Computed values

tetragonal Cu4Sn (space group I4/m, #87) ((001) biaxial strain, ε = +0.8%) was studied in PBEsol, where its lowest ω_opt(Γ) (< 0 if imaginary) equals 102.2 cm^-1.